We ran PBEsol on the rubidium sodium magnesium phosphide RbNaMg₂P₂ (P4mm) (remark: without LO-TO splitting) and found that its highest-frequency Γ mode without LO–TO splitting is 346 1/cm.
When AlBNSb (Pmm2) is calculated with PBEsol (remark: without LO-TO splitting), the highest-frequency Γ mode without LO–TO splitting is 879 1/cm.
We ran r2SCAN on BaAl2Se4 (I4/m) (on the lattice of BaFe2Se4) (remark: without LO-TO splitting) and found that its highest-frequency Γ mode without LO–TO splitting is 527 1/cm.
We ran PET-OMat-S (machine-learned potential) on V3Zn6Al2Ga (C2/m) (-1.5% biaxial strain in the (001) plane) (remark: without LO-TO splitting) and found that its highest-frequency Γ mode without LO–TO splitting is 349 1/cm.
When the Ba-Ni-Li compound BaNi₃Li₂ (P6/mmm) is calculated with HSE06 (remark: without LO-TO splitting), the highest-frequency Γ mode without LO–TO splitting is 418 1/cm.
When GaAl₃N₂As₂ (Cmm2) is calculated with r2SCAN (remark: without LO-TO splitting), the highest-frequency Γ mode without LO–TO splitting is 532 1/cm.
When the beryllium zinc sulfide BeZn₂S₃ (Imm2) (at 3 gigapascals) is calculated with PBEsol (remark: without LO-TO splitting), the highest-frequency Γ mode without LO–TO splitting is 572 1/cm.
We ran HISS on YSrB₂O₆ (R-3) (remark: without LO-TO splitting) and found that its highest-frequency Γ mode without LO–TO splitting is 1287 1/cm.
We ran PBEsol on CsK3H4 (I4/mmm) (+0.8% biaxial strain in the (001) plane) (remark: without LO-TO splitting) and found that its highest-frequency Γ mode without LO–TO splitting is 689 1/cm.
When the magnesium molybdenum bromide MgMoBr₆ (R-3) is calculated with PBEsol (remark: without LO-TO splitting), the highest-frequency Γ mode without LO–TO splitting is 240 1/cm.
We ran r2SCAN on Ca2Ni3As (R-3m) (on the lattice of Ca2Rh3As) (remark: without LO-TO splitting) and found that its highest-frequency Γ mode without LO–TO splitting is 228 1/cm.
When the lithium silver gallium sulfide LiAgGa₂S₄ (I-4) (at the lattice parameters of LiAgGa₂Se₄) is calculated with PBEsol (remark: without LO-TO splitting), the highest-frequency Γ mode without LO–TO splitting is 300 1/cm.